Computed values

PBE0-D3(BJ)//ωB97X-D3(BJ) run on gas-phase ion-pair formation e⁻ + Ga(allyl)Me2 → Ga(allyl)Me⁺ + CH3⁻ + e⁻ (remark: not checked against measurements) finished: thermochemical threshold energy at 0 K = 9.08 eV
CCSD(T)//ωB97X-D3(BJ) run on ion-pair production in the gas phase (e + ZrCl₂(OH) → ZrCl(OH)⁺ + Cl⁻ + e) (remark: not checked against measurements) finished: thermochemical threshold energy at 0 K = 8.57 eV
CCSD(T)//ωB97X-D3(BJ) run on gas-phase ion-pair formation e⁻ + WO(OMe) → WO⁻ + OCH3⁺ (rearranged) + e⁻ (remark: not checked against measurements) finished: thermochemical threshold energy at 0 K = 10.54 eV
ωB97M-V//ωB97X-D3(BJ) run on electron-induced heterolytic dissociation FeBr₂(CO)₂ → FeBr₂(CO)⁻ + CO⁺ in the gas phase (remark: not checked against measurements) finished: thermochemical threshold energy at 0 K = 12.27 eV
ωB97M-V//ωB97X-D3(BJ) run on Cl-atom loss on electron ionization of gaseous SiCl₂ (products: SiCl⁺ + Cl + 2 e⁻) (remark: not checked against measurements) finished: thermochemical threshold energy at 0 K = 11.66 eV
PBE0-D3(BJ)//ωB97X-D3(BJ) run on gas-phase dissociative ionization e⁻ + ZnEt(nBu) → ZnEt + nBu⁺ (rearranged) + 2 e⁻ (remark: not checked against measurements) finished: thermochemical threshold energy at 0 K = 9.76 eV
CCSD(T)//ωB97X-D3(BJ) run on the gas-phase dissociative electron attachment e⁻ + SiS → Si + S⁻ (remark: not checked against measurements) finished: thermochemical threshold energy at 0 K = 4.18 eV
ωB97M-V//ωB97X-D3(BJ) run on dissociative attachment of a free electron to SiFBrI₂ (gas phase, products SiFI₂⁻ and Br) (remark: not checked against measurements) finished: thermochemical threshold energy at 0 K = 0.55 eV
B2GP-PLYP-D3(BJ)//ωB97X-D3(BJ) run on dissociative (e,2e) reaction of gas-phase HCN leading to neutral CN and the H⁺ ion, parent molecule: hydrogen cyanide (remark: this method's mean absolute error is over its lab check's limit) finished: thermochemical threshold energy at 0 K = 19.09 eV
PBE0-D3(BJ)//ωB97X-D3(BJ) run on process e⁻ + Co(CO)(NO)(PF₃) → Co(CO)(PF₃) + NO⁻ (dissociative attachment, gas phase) (remark: not checked against measurements; the double hybrid and the other functionals disagree) finished: thermochemical threshold energy at 0 K = 1.81 eV
ωB97M-V//ωB97X-D3(BJ) run on process e⁻ + InCl₂(OH) → InCl₂ + OH⁻ (dissociative attachment, gas phase) (remark: not checked against measurements) finished: thermochemical threshold energy at 0 K = 1.77 eV
B2GP-PLYP-D3(BJ)//ωB97X-D3(BJ) run on process e⁻ + CoCl₂(NH₂) → CoCl₂ + NH₂⁻ (dissociative attachment, gas phase) (remark: not checked against measurements; an electronic state is unsure) finished: thermochemical threshold energy at 0 K = 0.36 eV
ωB97M-V//ωB97X-D3(BJ) run on gas-phase dissociative ionization e⁻ + InEtCl2 → InEtCl + Cl⁺ + 2 e⁻ (remark: not checked against measurements) finished: thermochemical threshold energy at 0 K = 16.92 eV
CCSD(T)//ωB97X-D3(BJ) run on gas-phase ion-pair formation e⁻ + BMe3(OH2) → BMe2(OH2)⁺ + CH3⁻ + e⁻ (remark: not checked against measurements) finished: thermochemical threshold energy at 0 K = 8.85 eV
r²SCAN-D4//ωB97X-D3(BJ) run on the gas-phase dissociative ionization e⁻ + AlF3(OMe2) → AlF3 + Me2O⁺ + 2 e⁻ (remark: not checked against measurements) finished: thermochemical threshold energy at 0 K = 11.01 eV
r²SCAN-D4//ωB97X-D3(BJ) run on electron-impact dissociative attachment of CH₂SiH₃ gas forming SiH₂CH₂ and H⁻, parent molecule: silylmethyl radical (remark: not checked against measurements) finished: thermochemical threshold energy at 0 K = 1.84 eV